Task: estimate the vdW-DF-cx result for Bi1 Li2 P1 Pb1 [No. 99].
Answer: enthalpy of formation -0.15 eV/atom

Task: estimate the PET-MAD-S 1.6 (machine-learned potential) result for C1 Ca1 Ge1 S1 [No. 25].
Answer: enthalpy of formation -0.19 eV/atom

Q: What does MACE-MPA-0 (machine-learned potential) give for Ca1 Cu1 Gd1 O4 [No. 107]?
A: The enthalpy of formation is -2.35 eV/atom.

Q: What does revPBE give for N3 Ta2 V1 [No. 71] (remark: doubtful: it includes the strain energy of another functional's geometry)?
A: The enthalpy of formation is -0.95 eV/atom.

Task: estimate the GGA-PBE result for Co1 Ni1 Si2 [No. 31] (remark: doubtful: it includes the strain energy of another functional's geometry).
Answer: enthalpy of formation -0.51 eV/atom

Task: estimate the GGA-PBE result for ordered NiGe₀.₆₂₅Si₀.₃₇₅ [No. 6].
Answer: enthalpy of formation -0.37 eV/atom

Q: What does LDA give for CuNi2AuSn2 [P-3m1] (remark: doubtful: it includes the strain energy of another functional's geometry)?
A: The enthalpy of formation is -0.08 eV/atom.

Q: What does r²SCAN give for Al5 Ga1 N6 [No. 6] (remark: doubtful: it includes the strain energy of another functional's geometry)?
A: The enthalpy of formation is -1.42 eV/atom.

Q: What does GGA-PBEsol give for Ga4C3 [R-3m]?
A: The enthalpy of formation is 0.50 eV/atom.

Task: estimate the GGA-PBE result for YZrPt4 [F-43m] (remark: doubtful: it includes the strain energy of another functional's geometry).
Answer: enthalpy of formation -0.92 eV/atom

Task: estimate the WC result for Ba1 Hf2 O6 Sr1 [No. 225].
Answer: enthalpy of formation -3.59 eV/atom

Q: What does GGA-PBE give for As4 Na4 Nb1 Sb1 [No. 23]?
A: The enthalpy of formation is -0.35 eV/atom.

Q: What does GGA-PBEsol give for Cu1 N2 Sn1 Tl1 [No. 115]?
A: The enthalpy of formation is 0.63 eV/atom.

Q: What does SevenNet-0 (machine-learned potential) give for Cu3 Se3 Y1 [No. 148]?
A: The enthalpy of formation is -0.74 eV/atom.

Experimentally, LiNbO3 (hexagonal, R3c) has a formation enthalpy of -1365.2 kJ/mol (298 K).
Q: What does GGA-PBEsol give for paraelectric LiNbO₃ (remark: doubtful: it includes the strain energy of another functional's geometry)?
A: The enthalpy of formation is -2.61 eV/atom.

Q: What does r²SCAN give for Br1 Ge1 I2 Rb1 [No. 8] (remark: doubtful: it includes the strain energy of another functional's geometry)?
A: The enthalpy of formation is -1.10 eV/atom.

Q: What does GGA-PBE give for As3GaN4 [P3m1] (remark: doubtful: it includes the strain energy of another functional's geometry)?
A: The enthalpy of formation is 0.58 eV/atom.

Task: estimate the optB88-vdW result for Nb4 S3 Se3 Te2 [No. 156] (remark: doubtful: it includes the strain energy of another functional's geometry).
Answer: enthalpy of formation -0.86 eV/atom

Task: estimate the GGA-PBEsol result for Ag1 Al2 Sb1 Sn2 [No. 187] (remark: doubtful: it includes the strain energy of another functional's geometry).
Answer: enthalpy of formation 0.15 eV/atom

Q: What does PBE+U give for F3 Nb1 O2 V1 [No. 2]?
A: The enthalpy of formation is -3.08 eV/atom.

Task: estimate the PBE+U result for As2 Eu1 Ga2 [No. 10].
Answer: enthalpy of formation -0.65 eV/atom

Task: estimate the GGA-PBEsol result for Li2NbOsO6 [R3] (remark: doubtful: it includes the strain energy of another functional's geometry).
Answer: enthalpy of formation -1.99 eV/atom

Q: What does LDA give for ordered Si₀.₅Ge₂.₅C [No. 156]?
A: The enthalpy of formation is 1.04 eV/atom.

Task: estimate the PET-OMAD-S (machine-learned potential) result for Ge1 Mo1 Si1 [No. 107].
Answer: enthalpy of formation -0.40 eV/atom

Task: estimate the PBE+D3 result for BiSbS3 [R3m] (remark: doubtful: it includes the strain energy of another functional's geometry).
Answer: enthalpy of formation -0.35 eV/atom

Q: What does r2SCAN+D3(BJ) give for BiInSb2Te6 [R3m]?
A: The enthalpy of formation is -0.23 eV/atom.

Q: What does GGA-PBEsol give for As1 Cu3 Li3 P1 [No. 156]?
A: The enthalpy of formation is -0.37 eV/atom.

Q: What does SevenNet-0 (machine-learned potential) give for C4 Ge2 Si5 Sn1 [No. 156]?
A: The enthalpy of formation is 0.26 eV/atom.

Q: What does PET-OMAD-S (machine-learned potential) give for Nb1 Si6 Ta2 [No. 21]?
A: The enthalpy of formation is -0.61 eV/atom.

Q: What does GGA-PBEsol give for B2 H8 Li1 Na1 [No. 38]?
A: The enthalpy of formation is -0.30 eV/atom.

Task: estimate the GGA-PBEsol result for Ga1 In1 O6 Sc2 [No. 146].
Answer: enthalpy of formation -2.69 eV/atom

Task: estimate the r²SCAN result for TaTi2C2Si [P3m1] (remark: doubtful: it includes the strain energy of another functional's geometry).
Answer: enthalpy of formation -0.87 eV/atom